Within r2SCAN+rVV10, a top Ga atom (originally bonded to 6 F) carrying 3 NMe2 (the surface has 3 F fewer) on sixfold-coordinated site on GaF3(01-12) (cell area 2.01 nm²) (remark: a state may be metastable) is found to have a Bader charge of the Ga atom of 1.81 e, a total Bader charge of the ligands of -1.09 e, an outward displacement of the Ga atom of 2.02 Å and a number of the Ga atom's remaining bonds to the surface of 0.